Simulation summary

| Compound | Symmetry | Case | Method | Remark | ΔHf [eV atom⁻¹] | measured |
|---|---|---|---|---|---|---|
| Ga₃BP₄ | No. 215 | - | SevenNet-0 (machine-learned potential) | - | -0.31 | - |
| ordered NiGe₀.₅Si₀.₅ | No. 11 | - | DFT-PBEsol | - | -0.48 | - |
| Ga₃In₂AlAs₆ | No. 157 | - | PET-OMAD-S+D3(BJ) (machine-learned potential) | - | -0.22 | - |
| ordered In₀.₆₂₅Ga₀.₃₇₅P₀.₅Sb₀.₅ | No. 6 | - | LAK | doubtful: it includes the strain energy of another functional's geometry | -0.30 | - |
| ordered In₀.₅Al₀.₅N | No. 156 | - | DFT-PBEsol | doubtful: it includes the strain energy of another functional's geometry | -0.66 | - |
| Fe2SSe | P4mm | sheet, 1 layer | DFT (LDA) | doubtful: it includes the strain energy of another functional's geometry | -0.51 | - |
| AgAu₂Pt₃ | No. 38 | - | DFT-PBE | doubtful: it includes the strain energy of another functional's geometry | 0.03 | - |
| AuTe₂I | No. 51 | - | DFT (LDA) | doubtful: it includes the strain energy of another functional's geometry | -0.15 | - |
| MoNbS₄ | No. 8 | - | r2SCAN+D3(BJ) | - | -1.17 | - |
| ScGaO3 | C2/m | - | DFT-PBEsol | - | -2.81 | - |
| TaCrSe₄ | No. 31 | - | MS2 | doubtful: it includes the strain energy of another functional's geometry | -0.72 | - |
| ordered Al₀.₇₅Ga₀.₂₅Te | No. 121 | - | DFT (LDA) | doubtful: it includes the strain energy of another functional's geometry | -0.12 | - |
| Re3S4Cl | P-1 | - | PET-MAD-S 1.6+D3(BJ) (machine-learned potential) | - | -0.77 | - |
| Ga₂CoZr₆ | No. 189 | - | MACE-MPA-0 (machine-learned potential) | - | -0.43 | - |
| ordered Zn₀.₅Cd₀.₅SnO₃ | No. 146 | - | DFT (r2SCAN) | - | -1.67 | - |
| ZrHf₂CaBa₂O₉ | No. 38 | - | DFT (r2SCAN) | doubtful: it includes the strain energy of another functional's geometry | -3.64 | - |
| NiAl5 | Cmmm | - | revPBE | doubtful: it includes the strain energy of another functional's geometry | -0.16 | - |
| Ba₂P | No. 166 | - | DFT-PBEsol | - | -0.83 | - |
| Fe2PtNi9 | P-3m1 | - | DFT-PBE | - | -0.07 | - |
| TaHfSe₄ | No. 12 | - | DFT (LDA) | - | -1.06 | - |
| Li2AuF5 | Cmcm | - | r2SCAN+SOC | doubtful: it includes the strain energy of another functional's geometry | -2.13 | - |
| ordered In₀.₅Ga₀.₅Se₀.₅Te₀.₅ | No. 156 | 2D sheet, 1L | PBE+D3(BJ) | - | -0.33 | - |
| ZnNi₂Fe | No. 47 | - | DFT-PBEsol | - | -0.12 | - |
| NaCl-type lanthanum monoantimonide | - | - | DFT (r2SCAN) | doubtful: it includes the strain energy of another functional's geometry | -1.52 | formation enthalpy -70.8 kcal/mol (NaCl type) |
| Pt4RuIrNi2Si8 | Cm | - | DFT (r2SCAN) | doubtful: it includes the strain energy of another functional's geometry | -0.66 | - |
| Nb2WMo2 | R-3m | - | optB86b-vdW | doubtful: it includes the strain energy of another functional's geometry | -0.07 | - |
| lead aluminate | No. 40 | - | DFT (LDA) | doubtful: it includes the strain energy of another functional's geometry | -2.73 | - |
| ordered Ta₀.₅Nb₀.₅P | No. 44 | - | DFT-PBE | doubtful: it includes the strain energy of another functional's geometry | -0.99 | - |
| Sc₄O₃Se₂S | No. 5 | - | DFT (LDA) | doubtful: it includes the strain energy of another functional's geometry | -2.61 | - |
| Zn₂CdS₃ | No. 119 | - | DFT-PBE | - | -0.74 | - |
| Co₂ScSi₂ | No. 139 | - | PET-OMat-S (machine-learned potential) | - | -0.79 | - |
| ZrSiC₂ | No. 156 | - | DFT-PBEsol | - | 0.02 | - |